InAlGa2As4 (space group I-4) | HSE06 | density 4.981 g/cm^3 | mean nearest-neighbor separation 2.483 Å | unit-cell edge length a 5.791 Å | lattice parameter c 11.55 Å | average distance d_avg from Ga to the 4 nearest atoms 2.468 Å | average distance d_avg from Al to the 4 nearest atoms 2.472 Å
tetragonal Rb₃CsSe₂ (space group P4̄m2, tetragonal) | HSE06 | density 3.332 g/cm^3 | mean nearest-neighbor separation 3.527 Å | unit-cell edge length a 5.778 Å | lattice parameter c 8.171 Å | average distance from the Se site to its 8 nearest neighbors 3.538 Å
tetragonal NbNaRb₂O₄ (space group I4̄2m, tetragonal) | PBEsol | density 3.510 g/cm^3 | mean nearest-neighbor separation 2.144 Å | unit-cell edge length a 5.246 Å | lattice parameter c 12.06 Å | average distance from the Na site to its 4 nearest neighbors 2.434 Å
tetragonal Co₅Cr (space group P4/mmm, tetragonal) | r²SCAN | density 8.822 g/cm^3 | mean nearest-neighbor separation 2.461 Å | unit-cell edge length a 2.461 Å | lattice parameter c 10.78 Å | average distance from the Co site to its 12 nearest neighbors 2.482 Å
hexagonal Ta₃TiN₄ (space group P6̄m2, hexagonal) | PBEsol | density 12.93 g/cm^3 | mean nearest-neighbor separation 2.184 Å | unit-cell edge length a 2.901 Å | lattice parameter c 11.40 Å | average distance from the Ta site to its 6 nearest neighbors 2.211 Å
tetragonal TiBaN₂ (space group P4/nmm, tetragonal) | PBEsol | density 5.665 g/cm^3 | mean nearest-neighbor separation 2.127 Å | unit-cell edge length a 3.962 Å | lattice parameter c 7.964 Å | average Ba-site bond length (first coordination sphere) 2.808 Å
Ge3SnO8 (space group P2/m) | r²SCAN | density 6.417 g/cm^3 | mean nearest-neighbor separation 1.905 Å | unit-cell edge length a 4.488 Å | length of lattice vector b 2.966 Å | lattice parameter c 9.033 Å | angle β between the conventional lattice vectors a and c 90.35 degrees
orthorhombic HfSe₂ (space group Fddd, orthorhombic) | PBEsol | density 7.466 g/cm^3 | mean nearest-neighbor separation 2.640 Å | unit-cell edge length a 7.500 Å | length of lattice vector b 10.75 Å | lattice parameter c 22.27 Å | average distance d_avg from Hf to the 4 nearest atoms 2.643 Å [lab value: HfSe2 (P-3m1): density 7.46 g/cm³]
La3ZnSn2 (space group P4/mmm) | PBEsol | density 7.232 g/cm^3 | mean nearest-neighbor separation 3.297 Å | unit-cell edge length a 3.566 Å | lattice parameter c 12.99 Å | average distance from the Sn site to its 14 nearest neighbors 3.574 Å
tetragonal CuRhCa₂N (space group P4/mmm, tetragonal) | r²SCAN | density 4.674 g/cm^3 | mean nearest-neighbor separation 2.368 Å | unit-cell edge length a 4.957 Å | lattice parameter c 3.768 Å | average distance from the Cu site to its 22 nearest neighbors 3.559 Å
tetragonal BiPb₂Au₂Sb (space group P4̄m2, tetragonal) | r²SCAN | density 11.24 g/cm^3 | mean nearest-neighbor separation 2.996 Å | average distance d_avg from Sb to the 4 nearest atoms 2.964 Å | average distance d_avg from Bi to the 4 nearest atoms 3.060 Å
tetragonal MgCaSi₂N₄ (space group I4̄, tetragonal) | r²SCAN | density 3.250 g/cm^3 | mean nearest-neighbor separation 1.876 Å | unit-cell edge length a 4.972 Å | lattice parameter c 7.301 Å | average distance from the Mg site to its 4 nearest neighbors 2.200 Å
monoclinic Pb₃CaTe₂Br₄ (space group Pm, monoclinic) | r²SCAN+rVV10 | density 5.983 g/cm^3 | mean nearest-neighbor separation 3.014 Å | unit-cell edge length a 7.783 Å | length of lattice vector b 4.467 Å | lattice parameter c 10.21 Å | angle β between the conventional lattice vectors a and c 104.9 degrees
orthorhombic SiPb (space group Iba2, orthorhombic) | r²SCAN | density 7.155 g/cm^3 | mean nearest-neighbor separation 2.525 Å | unit-cell edge length a 7.533 Å | length of lattice vector b 7.575 Å | lattice parameter c 7.655 Å | average distance from the Pb site to its 4 nearest neighbors 2.817 Å
tetragonal MoWNbTa (space group P4mm, tetragonal) | r²SCAN | density 13.76 g/cm^3 | mean nearest-neighbor separation 2.787 Å | unit-cell edge length a 3.219 Å | lattice parameter c 6.449 Å | average distance from the Mo site to its 8 nearest neighbors 2.785 Å [lab value: MoWNbTa (bcc, Im-3m): density 13.7 g/cm³]
hexagonal AlMo₂NbC₂ (space group P6₃/mmc, hexagonal) | r²SCAN | density 7.342 g/cm^3 | mean nearest-neighbor separation 2.246 Å | unit-cell edge length a 3.060 Å | lattice parameter c 18.73 Å | average distance from the Nb site to its 6 nearest neighbors 2.219 Å
orthorhombic Zn₄S₃Se (space group Amm2, orthorhombic) | r²SCAN | density 4.458 g/cm^3 | mean nearest-neighbor separation 2.347 Å | unit-cell edge length a 3.860 Å | length of lattice vector b 7.721 Å | lattice parameter c 10.91 Å | average distance from the Zn site to its 4 nearest neighbors 2.364 Å
A15 SnMo₃, -0.8% biaxial strain in the (110) plane | r²SCAN | density 10.31 g/cm^3 | mean nearest-neighbor separation 2.610 Å | minimum first-shell coordination distance d_min of Sn 2.830 Å | longest center-to-vertex distance in the Sn coordination polyhedron 2.857 Å | strain along the (110) plane normal 0.692 %
LaYV2O8 (space group I-4) | HSE06 | density 5.042 g/cm^3 | mean nearest-neighbor separation 1.828 Å | unit-cell edge length a 5.101 Å | lattice parameter c 11.58 Å | average distance d_avg from Y to the 8 nearest atoms 2.405 Å | average distance d_avg from La to the 8 nearest atoms 2.492 Å
tetragonal GaInAg₂Te₄ (space group I4̄, tetragonal) | r²SCAN | density 5.838 g/cm^3 | mean nearest-neighbor separation 2.704 Å | unit-cell edge length a 6.438 Å | lattice parameter c 12.50 Å | average distance from the Te site to its 4 nearest neighbors 2.762 Å
TaMo2VSi4 (space group Pmm2) | r²SCAN | density 7.636 g/cm^3 | mean nearest-neighbor separation 2.530 Å | unit-cell edge length a 3.120 Å | length of lattice vector b 7.560 Å | lattice parameter c 4.943 Å | average distance from the Ta site to its 12 nearest neighbors 2.800 Å
HfV2Si6 (space group C222) | r²SCAN | density 6.046 g/cm^3 | mean nearest-neighbor separation 2.508 Å | unit-cell edge length a 4.724 Å | length of lattice vector b 8.075 Å | lattice parameter c 6.465 Å | average distance from the Hf site to its 10 nearest neighbors 2.679 Å
AlIn3AsBi3 (space group Pmm2) | r²SCAN | density 6.554 g/cm^3 | mean nearest-neighbor separation 2.727 Å | unit-cell edge length a 4.552 Å | length of lattice vector b 9.229 Å | lattice parameter c 6.473 Å | average distance d_avg from Al to the 4 nearest atoms 2.672 Å
trigonal Zn₃Ag₂ (space group P3̄m1, trigonal) | r²SCAN | density 7.932 g/cm^3 | mean nearest-neighbor separation 2.581 Å | unit-cell edge length a 4.334 Å | lattice parameter c 5.299 Å | average distance from the Ag site to its 11 nearest neighbors 2.756 Å